Computed values

Compound, Space group, Theory, Calculated minimum direct energy gap [eV]
MgGaSe2I, P2/m, B3LYP, 1.803